Computed values

## Al₃O₃N (amorphous), reaction Al-N + NH3 → Al-NH2 + H-N of one molecule with one Al-N bond, at one 1.88 Å bond picked for a low transition state and for a low product, with the attacked Al bonded to 4 O and 1 N, and the leaving N to 4 Al at angles of 89°, 109° and 110° to the bond, at the transition state
r²SCAN+rVV10 results
remark: a learned potential made the glass; other bonds change too; the attacked bond doesn't fully break
q_Bader(attacked Al): 2.50 e
leaving N Bader charge: -2.19 e
Bader charge on the N atom of the molecule: -1.53 e
AIM charge on the hydrogen atom being transferred: 0.41 e

## LaAlO₃ (amorphous), reaction Al-O + NH3 → Al-NH2 + H-O of one molecule with one Al-O bond, at one 1.78 Å bond picked for a low transition state, with the attacked Al bonded to 4 O, and the leaving O to 2 Al and 2 La at angles of 99°, 109° and 136° to the bond, in the product
r²SCAN+rVV10 results
remark: a learned potential made the glass; other bonds change too
q_Bader(attacked Al): 2.48 e
leaving O Bader charge: -1.49 e
Bader charge on the N atom of the molecule: -1.50 e
AIM charge on the hydrogen atom being transferred: 0.65 e